gaseous WOCl4(OMe2), name: tetrachloro(dimethyl ether)oxotungsten by ωB97M-V//ωB97X-D3(BJ) => Cl 3p share of the orbital emptied by vertical ionization 100 %, root-mean-square radius of the orbital emptied by vertical ionization 2.4 Å
gaseous SnCl2(NEt2), name: dichloro(diethylamido)tin by ωB97M-V//ωB97X-D3(BJ) => Cl 3p share of the orbital emptied by vertical ionization 35 %, Sn 5s share of the orbital emptied by vertical ionization 30 %, Sn 5p share of the orbital emptied by vertical ionization 24 %, N 2p share of the orbital emptied by vertical ionization 5 %, root-mean-square radius of the orbital emptied by vertical ionization 2.2 Å
gaseous CF2ClCF2Cl, name: 1,2-dichlorotetrafluoroethane by ωB97M-V//ωB97X-D3(BJ) => Cl 3p share of the orbital emptied by vertical ionization 86 %, F 2p share of the orbital emptied by vertical ionization 6 %, C 2p share of the orbital emptied by vertical ionization 5 %, root-mean-square radius of the orbital emptied by vertical ionization 2.3 Å
gaseous TaCpCl4, name: tetrachloro(cyclopentadienyl)tantalum by ωB97M-V//ωB97X-D3(BJ) => Cl 3p share of the orbital emptied by vertical ionization 89 %, C 2p share of the orbital emptied by vertical ionization 10 %, root-mean-square radius of the orbital emptied by vertical ionization 2.5 Å
gaseous MoF4Cl2, name: dichlorotetrafluoromolybdenum by ωB97M-V//ωB97X-D3(BJ) => Cl 3p share of the orbital emptied by vertical ionization 87 %, F 2p share of the orbital emptied by vertical ionization 10 %, root-mean-square radius of the orbital emptied by vertical ionization 1.4 Å
gaseous GaHMeCl, name: chlorohydrido(methyl)gallium by ωB97M-V//ωB97X-D3(BJ) => Cl 3p share of the orbital emptied by vertical ionization 44 %, C 2p share of the orbital emptied by vertical ionization 28 %, H 1s share of the orbital emptied by vertical ionization 19 %, Ga 4p share of the orbital emptied by vertical ionization 4 %, root-mean-square radius of the orbital emptied by vertical ionization 2.1 Å
gaseous ZnCl(O2CH), name: chloro(formato)zinc by ωB97M-V//ωB97X-D3(BJ) => Cl 3p share of the orbital emptied by vertical ionization 65 %, O 2p share of the orbital emptied by vertical ionization 29 %, Zn 3d share of the orbital emptied by vertical ionization 5 %, root-mean-square radius of the orbital emptied by vertical ionization 2.1 Å
gaseous SnFCl2, name: dichlorofluorotin by ωB97M-V//ωB97X-D3(BJ) => Cl 3p share of the orbital emptied by vertical ionization 34 %, Sn 5s share of the orbital emptied by vertical ionization 32 %, Sn 5p share of the orbital emptied by vertical ionization 23 %, F 2p share of the orbital emptied by vertical ionization 8 %, share of the orbital emptied by vertical ionization that lies outside the free atoms' occupied shells 4 %, root-mean-square radius of the orbital emptied by vertical ionization 2.0 Å
gaseous SiMe2Cl2, name: dichlorodimethylsilane by ωB97M-V//ωB97X-D3(BJ) => Cl 3p share of the orbital emptied by vertical ionization 45 %, C 2p share of the orbital emptied by vertical ionization 42 %, root-mean-square radius of the orbital emptied by vertical ionization 2.1 Å
gaseous TaCl5(thf), name: pentachloro(tetrahydrofuran)tantalum by ωB97M-V//ωB97X-D3(BJ) => Cl 3p share of the orbital emptied by vertical ionization 100 %, root-mean-square radius of the orbital emptied by vertical ionization 2.5 Å
gaseous NbCl5(OH2), name: aquapentachloroniobium by ωB97M-V//ωB97X-D3(BJ) => Cl 3p share of the orbital emptied by vertical ionization 100 %, root-mean-square radius of the orbital emptied by vertical ionization 2.3 Å
gaseous GeCl2(OEt), name: dichloro(ethoxo)germanium by ωB97M-V//ωB97X-D3(BJ) => Cl 3p share of the orbital emptied by vertical ionization 30 %, Ge 4s share of the orbital emptied by vertical ionization 24 %, Ge 4p share of the orbital emptied by vertical ionization 24 %, O 2p share of the orbital emptied by vertical ionization 15 %, share of the orbital emptied by vertical ionization that lies outside the free atoms' occupied shells 4 %, root-mean-square radius of the orbital emptied by vertical ionization 2.0 Å